Q: What does r2SCAN+rVV10 give for HgAuUTe3 (Cmcm)?
A: The density of states at the Fermi level with spin-orbit coupling is 0.35 per eV per atom.

Task: estimate the DFT (r2SCAN) result for Ca7Rh2Au2 (Imm2).
Answer: density of states at the Fermi level with spin-orbit coupling 0.40 per eV per atom

Task: estimate the DFT (r2SCAN) result for RbPtNp2S4 (Cmcm).
Answer: density of states at the Fermi level with spin-orbit coupling 0.35 per eV per atom

Q: What does DFT (r2SCAN) give for Ti<sub>6</sub>MnBi<sub>2</sub> (#189)?
A: The density of states at the Fermi level with spin-orbit coupling is 0.65 per eV per atom.

Q: What does r2SCAN+rVV10 give for CsMo<sub>3</sub>Te<sub>3</sub> (#176)?
A: The density of states at the Fermi level with spin-orbit coupling is 0.12 per eV per atom.

Task: estimate the r2SCAN+rVV10 result for ordered ThSb<sub>0.8</sub>As<sub>0.2</sub> (#166).
Answer: density of states at the Fermi level with spin-orbit coupling 0.70 per eV per atom

Q: What does r2SCAN+rVV10 give for CsUTe<sub>2</sub>F (#11)?
A: The density of states at the Fermi level with spin-orbit coupling is 0.53 per eV per atom.

Task: estimate the DFT (r2SCAN) result for Ti4Au2Zn5 (P2/m).
Answer: density of states at the Fermi level with spin-orbit coupling 0.57 per eV per atom

Task: estimate the DFT (r2SCAN) result for kappa-Hf<sub>9</sub>V<sub>4</sub>S.
Answer: density of states at the Fermi level with spin-orbit coupling 0.96 per eV per atom and atomization energy per atom with SOC 5.64 eV/atom

Q: What does DFT (r2SCAN) give for Y2MgPt4Ga3 (P-4m2)?
A: The density of states at the Fermi level with spin-orbit coupling is 0.39 per eV per atom.

Q: What does DFT (r2SCAN) give for BaIrGa<sub>3</sub> (#221)?
A: The density of states at the Fermi level with spin-orbit coupling is 0.27 per eV per atom.

Q: What does DFT (r2SCAN) give for La<sub>2</sub>PtSi<sub>2</sub> (#12)?
A: The density of states at the Fermi level with spin-orbit coupling is 0.44 per eV per atom and the atomization energy per atom with SOC is 5.49 eV/atom.

Q: What does DFT (r2SCAN) give for In<sub>4</sub>GaBi (#71)?
A: The density of states at the Fermi level with spin-orbit coupling is 0.46 per eV per atom.

Task: estimate the DFT (r2SCAN) result for half-Heusler HfIrAs.
Answer: density of states at the Fermi level with spin-orbit coupling 0.00 per eV per atom

Q: What does DFT (r2SCAN) give for HfTiRh (#123)?
A: The density of states at the Fermi level with spin-orbit coupling is 0.60 per eV per atom and the atomization energy per atom with SOC is 5.94 eV/atom.

Q: What does DFT (r2SCAN) give for Sc<sub>4</sub>ZnSnO (#63)?
A: The density of states at the Fermi level with spin-orbit coupling is 0.32 per eV per atom.